crystal  space group  system  theory  remark  result
reaction Ru(chd)(CO)3* → Ru(cyclo[CH2CHCHCHCHCH])(CO)3* + H* on Ru(10-15) precovered with 11.8 H per nm²  -  1.69 nm² cell, chd: 1,3-cyclohexadiene  harmonic transition-state theory on r2SCAN+rVV10//rev-vdW-DF2  the same calculation in rev-vdW-DF2 missed its lab check on clean surfaces' barriers; an adsorbed state may be short-lived; may be too fast, as any rise to the separated fragments isn't counted  log10 k_f(200 °C) in s⁻¹ 8.9; log10 k_f(300 °C) in s⁻¹ 9.8; log10 k_f(400 °C) in s⁻¹ 10.4
single F atom interacting with a perfect free-standing monolayer of 1H-MoS2  -  -  RPBE-D3(0) on r2SCAN+rVV10 geometries  r2SCAN+rVV10 missed the one such barrier measured; bonds of the sheet break open; the atom probably desorbs more easily than it passes; partly strain, at r2SCAN+rVV10's lattice constant  penetration barrier through the sheet from the landing site 3.52 eV
gaseous GeHI  -  name: iodogermylene  G0W0@ωB97X-D3(BJ)//ωB97X-D3(BJ)  -  IE of occupied level 1, numbered from the top with degenerate levels merged 9.1 eV; IE of occupied level 2, numbered from the top with degenerate levels merged 10.2 eV; IE of occupied level 3, numbered from the top with degenerate levels merged 11.7 eV; IE of occupied level 4, numbered from the top with degenerate levels merged 16.8 eV
fluorinated w-ZnO(10-10), 11.9 F nm⁻²  -  C atom (bonded to 3 H and Si; one of 2 alike) of intact adsorbed SiMe2(NMe2)2, surface concentration Γ = 0.75 nm⁻²  r2SCAN on r2SCAN+rVV10 geometries  the surface is metastable, as it has a lower form; a bond of the surface opens  Bader effective charge of carbon in the ground state -0.75 e; atoms-in-molecules (AIM) charge on C with the core vacancy present and its charge counted -1.42 e; adsorbate Bader electron gain in the core-hole state (overstates charge transfer) 0.08; spread of the C 1s initial-state shifts across like atoms (highest minus lowest) 0.15 eV
Ni2Al3  P-3m1  vacancy-mediated migration of Mg, Al sublattice, paired with V_Al, rich limits at the elemental references or the onset of spontaneous vacancy formation, other compounds not considered  PBEsol on r2SCAN geometries  the same calculation in r2SCAN missed its lab check; an upper bound; diffusion in real samples may be far faster  Q with thermal equilibrium vacancies (Ni-rich limit) 2.69 eV; Q with thermal equilibrium vacancies (Al-rich limit) 3.72 eV
zirconium diboride (ZrB2)  P6/mmm  O diffusing interstitially, fastest direction, in the (001) plane, at 1 bar O2, assuming a dilute solution and no compound formation  r2SCAN+rVV10 + harmonic transition-state theory on rescaled r2SCAN geometries and vibrations  not checked against measurements  log10 permeability in atoms/(m·s) at 100 °C -13.8; log10 permeability in atoms/(m·s) at 400 °C 0.1; log10 permeability in atoms/(m·s) at 800 °C 6.6
amorphous phase of TiSi2O6  -  one Ar atom  r2SCAN+rVV10  not checked against measurements; a learned potential made the glass; in some cells counted from a lower form of the glass  median percolation barrier for diffusion through 5 glass cells, each measured from its deepest site 1.49 eV; ZPE-corrected diffusion barrier (highest point on the lowest-barrier path through the glass, relative to the most stable site, median of 5 cells) 1.50 eV
N dangling bond (backed by two Si) near the interface of Si3N4 on the polar faces of Al0.25Ga0.75N  -  2.4 Å into the amorphous Si3N4 from interface 2, the N face, (000-1), of Al0.25Ga0.75N against Si3N4, total charge 0, reaction: N-H + H′2 → N-H′ + HH′  HSE06  one path at one site in one model; an end point may not be fully relaxed; more than one step, with one saddle converged; the path dips below its end; not checked against measurements  reverse barrier 1.13 eV
initial complex formed between AlF3 and PH3 in the gas phase before protolytic cleavage to Al(PH2)F2 and HF  -  total electron spin 0  r2SCAN-D4//ωB97X-D3(BJ)  not checked against measurements  H(298 K) − ΣH(free reactants, 298 K) -87.4 kJ mol⁻¹
aluminum nitride (AlN)  -  Hf-Hf pair (HfAl–HfAl), charge -1, spin 1/2, about Cs symmetry, nucleus: Al with 4 N at 1.86 to 1.90 Å, 3.3 Å from the atom with the most spin, mean of 2 alike  HSE06  -  ²⁷Al quadrupolar coupling constant 2.26 MHz; asymmetry of the EFG tensor 0.88; net unpaired spin inside the atomic Voronoi polyhedron 0.007 electrons; s-projected spin magnetization within the atom's PAW sphere 0.002 electrons; p-orbital spin population in the atom's PAW sphere 0.003 electrons; integrated d spin density inside the atomic PAW sphere 0.001 electrons
WS2 (monolayer)  -  etch step O3(g) → O (on 1 S) + O2 (near the surface, with no covalent bond to it) (O3 breaking its O-O bond), surface unit cell of 1.39 nm²  rev-vdW-DF2//r2SCAN+rVV10  not checked against measurements; a spin crossing wasn't calculated; its electronic state is in doubt  reverse barrier 2.20 eV
gaseous Ta(OMe)3  -  name: trimethoxotantalum  ωB97M-V//ωB97X-D3(BJ)  the ion is at best metastable  tantalum 6s content of the orbital containing the added electron in the relaxed negative ion 5 %; oxygen 2p content of the orbital containing the added electron in the relaxed negative ion 4 %
zinc-blende GaP  F-43m  N on P's site next to a vacancy of P, charge +1  r2SCAN  such values missed their lab check, which had only other elements; one k-point can split like atoms by about 0.3 eV  initial-state Ga 2p core-level shift ΔE_B with respect to the perfect crystal for the atom at 3.3 Å from the defect centre 0.96 eV; initial-state Ga 2p core-level shift ΔE_B with respect to the perfect crystal for the atom at 3.8 Å from the defect centre 0.75 eV; initial-state Ga 2p core-level shift ΔE_B with respect to the perfect crystal for the atom at 3.9 Å from the defect centre 0.68 eV; initial-state P 2p core-level shift ΔE_B with respect to the perfect crystal for the atom at 4.9 Å from the defect centre 0.30 eV; initial-state P 2p BE shift vs. the perfect crystal (avg. of 4 atoms, 5.0 Å from defect center) 0.23 eV; initial-state P 2p core-level shift ΔE_B with respect to the perfect crystal for the atom at 5.7 Å from the defect centre 0.22 eV
gallium(III) nitride (GaN)  -  Cd-B pair (CdGa–BGa), charge 0, spin 1/2, about C1 symmetry, nucleus: Cd with 4 N at 2.14 to 2.35 Å, part of the defect, 2.35 Å from the atom with the most spin  PBEsol on HSE06 geometries  -  net unpaired spin inside the atomic Voronoi polyhedron 0.038 electrons
OH-terminated α-cristobalite SiO2(101) with 4.9 single Si-OH groups per nm²  -  band of the rock of CH3 bonded to Si (mixed with the antisymmetric Si-C stretch of CH3 bonded to Si; the 2nd highest in wavenumber of 3 such; 2 modes per cell) at the reacting site before the step O-SiMe3* + HfCl4 → O-HfCl3* + SiMe3Cl (earlier: SiMe3(NMe2) binds at O-H and loses NMe2 as HNMe2), 1.6 nm² supercell  r2SCAN+rVV10  not checked against measurements  infrared band strength per cell for out-of-plane polarisation 0.2 km/mol
amorphous tin zinc oxide (Sn:Zn = 1:2 in atomic ratio) with interstitial hydrogen  -  averaged over all O with 3 Sn and 1 Zn nearest neighbours  r2SCAN  a learned potential made the glass; not checked against measurements  ΔE relative to the O-site average, q = +1 0.37 eV
gallium(III) arsenide (GaAs)  -  Si-Se pair (SiAs–SeAs), charge 0, Cs symmetry, local vibrational mode: the highest of 3  r2SCAN  -  wave number within the harmonic approximation 402 cm⁻¹; harmonic wavenumber for a supercell of 64 lattice sites with single-k-point sampling 401 cm⁻¹; harmonic frequency with the defect's ²⁸Si replaced by ³⁰Si 392 cm⁻¹
Al(CH3)2Cl(ad) → Al(CH3)2(ad) + Cl(ad) on Al/Ni-terminated NiAl(110) precovered with CH2CHCH2 at 3.2 × 10¹⁴ cm⁻²  -  0.94 nm² surface supercell  rev-vdW-DF2  the saddle has no imaginary mode on a rigid slab  breaking Al-Cl bond distance at the TS 3.63 angstrom; net Bader charge on the adsorbate in the activated complex -0.22 e; ZPE difference between transition state and initial state -0.02 eV
surface-fluorinated α-Al2O3(0001), 15.3 F nm⁻²  -  reaction Al(SCH3)3* → Al vacancy + Al(SCH3)3(g) at a top Al atom (originally bonded to 3 O and 3 F), surface unit cell of 1.37 nm²  rev-vdW-DF2//r2SCAN+rVV10  not checked against measurements  etch product desorption energy 1.12 eV
zinc-blende GaSb  F-43m  Cu on Ga's site, in its lowest form at each charge  r2SCAN  not checked against measurements  isotropic elastic dipole in charge state -2 with the Fermi level at the VBM (positive for lattice expansion) -2.8 eV
(0001)-oriented β-Si3N4 covered by NH2 and NH species at respective areal densities of 6.0 and 6.0 per nm²  -  etch step (*N)2SiF2 + PF3(g) → (*N)SiF3 + *N(PF2) (PF3 breaking the Si-N back bond; once the site has reacted with 1 HF; the site also has a dative bond to *NH2), 1.50 nm² supercell  RPBE//r2SCAN+rVV10  not checked against measurements; other bonds change too  ΔE (separated reactants → product) 2.55 eV; ΔE_rxn (separated reactants → product, best site found) 1.89 eV
clean Si(111)-2×2 with adatoms  -  reaction SiH2Br2(g) → SiH2Br* + Br* (dissociative adsorption; SiH2Br goes to the Si rest atom and Br to the Si adatom) at an adatom and the nearest rest atom (bare Si and bare Si), 1.54 nm² cell  RPBE//r2SCAN+rVV10  r2SCAN+rVV10 missed its lab check on barriers; a lower path may exist  barrier height referenced to the adsorbed state 0.29 eV; apparent activation energy (TS relative to the separated reactants) 0.53 eV; reverse barrier 1.99 eV; E_a,overall (largest energy increase from any state to a later one) 0.53 eV
amorphous In-Ga-Zn-O (In:Ga:Zn = 4:1:1)  -  In atom (bonded to 5 O at 2.10 to 2.26 Å), defect-free, melt-quenched sample 5  r2SCAN  such values missed their lab check, which had only other elements; a learned potential made the glass  ¹¹⁵In nuclear quadrupole coupling constant (C_Q) 256 MHz; asymmetry η_Q of the quadrupole coupling tensor 0.42
near-interface V_O–N defect in the a-SiO2/β-Ga2O3(-201) stack  -  1.0 Å on the β-Ga2O3 side of interface 1  TASK  one site in one model; shallow levels aren't counted; the passivant doesn't stay bonded at the defect; includes a wider rearrangement of the stack; a more oxidized form may be more stable  equilibrium charge state for E_F at E_V of β-Ga2O3 5 e; stable charge with the Fermi level at the CBM of β-Ga2O3 -1 e